DFT results

* tetragonal AuGaTe₂ (I4̄2d): HISS calculated lowest direct band-gap energy E_dir 0.685 eV, m_h* (harmonic average over directions) 0.118 m_0
* Au2CdI4 (I-42m): hybrid DFT (HSE06) theoretical density 6.315 g/cm3, mean NN distance 2.810 angstrom, unit-cell parameter a 6.511 angstrom, c-axis lattice parameter 12.58 angstrom, average Au-site bond length (4 nearest neighbors) 2.808 angstrom